{"formula": "SnGe2SSe2", "sg": "P3m1", "xc": "r2SCAN+rVV10", "remark": "doubtful: the gap is so narrow that the bands may be inverted", "reciprocal of the direction-averaged inverse hole effective mass [mₑ]": 0.188}
{"formula": "lithium sodium silver sulfide Li4Na3AgS4", "sg": "P-43m", "xc": "PBE", "reciprocal of the direction-averaged inverse hole effective mass [mₑ]": 0.811, "shear modulus (VRH average) [GPa]": 12.67, "Young's modulus E in the Hill approximation [GPa]": 34.13, "highest Γ-point phonon frequency of the simulation cell [1/cm]": 342.2, "ΔE_mix vs. F-43m LiAgS and F-43m LiNaS [meV/atom]": 3.255}
{"formula": "ScAl3O6", "sg": "Cm", "xc": "SCAN", "reciprocal of the direction-averaged inverse hole effective mass [mₑ]": 2.229}
{"formula": "BiBr3 (bismuth tribromide)", "sg": "P-31m", "xc": "rSCAN", "reciprocal of the direction-averaged inverse hole effective mass [mₑ]": 1.205}
{"formula": "HfSSe", "sg": "Cm", "case": "atomically thin sheet, number of layers: 1", "xc": "PBE+D3(BJ)", "reciprocal of the direction-averaged inverse hole effective mass [mₑ]": 0.194}
{"formula": "MoWSeTe3", "sg": "P2_1/m", "xc": "optB88-vdW", "reciprocal of the direction-averaged inverse hole effective mass [mₑ]": 1.526}
{"formula": "B2NP", "sg": "R3m", "xc": "PBEsol", "remark": "doubtful: the gap is so narrow that the bands may be inverted", "reciprocal of the direction-averaged inverse hole effective mass [mₑ]": 0.302}
{"formula": "hexagonal CdH2O2", "case": "atomically thin sheet, 3-layer slab", "xc": "r²SCAN", "remark": "doubtful", "reciprocal of the direction-averaged inverse hole effective mass [mₑ]": 1.084}
{"formula": "In4Se3S", "sg": "Cm", "case": "sheet, 2 layers", "xc": "LDA", "reciprocal of the direction-averaged inverse hole effective mass [mₑ]": 1.748}
{"formula": "magnesium cadmium zinc oxide MgCd2Zn3O6", "sg": "R3", "xc": "LDA", "reciprocal of the direction-averaged inverse hole effective mass [mₑ]": 0.412}
{"formula": "ZnLiPSe4", "sg": "I-4", "xc": "PBEsol", "reciprocal of the direction-averaged inverse hole effective mass [mₑ]": 0.707}
{"formula": "Zr3Se2S4", "case": "atomically thin sheet", "xc": "PBE", "reciprocal of the direction-averaged inverse hole effective mass [mₑ]": 0.251}
{"formula": "As2Se3", "sg": "P21/c", "xc": "r²SCAN", "reciprocal of the direction-averaged inverse hole effective mass [mₑ]": 0.479}
{"formula": "Al3Ga2InAs3P3", "sg": "P1", "xc": "PBEsol", "reciprocal of the direction-averaged inverse hole effective mass [mₑ]": 0.204, "ΔE_mix vs. P1 InGa2Al3As6 and P1 InGa2Al3P6 [meV/atom]": 6.985}
{"formula": "MgCo2S4 (magnesium cobalt sulfide)", "sg": "Fd-3m", "xc": "LDA", "remark": "doubtful", "reciprocal of the direction-averaged inverse hole effective mass [mₑ]": 1.499}
{"formula": "zinc hafnium tin oxide Zn2HfSnO6", "sg": "R3", "xc": "TASK", "reciprocal of the direction-averaged inverse hole effective mass [mₑ]": 3.239}